Ca3Li4 in I4/mmm was studied in vdW-DF-cx, where its formation energy per atom equals 0.0 eV per atom.